GaYSc₂N₄ (No. 12), in the Sc₂InGaN₄ lattice by GGA-PBEsol (remark: doubtful) -> static ε_r 84.5
ZnRu2B2 (P4/mbm), on the lattice of MgRu2B2 by HSE -> calculated electronic band gap 0.00 eV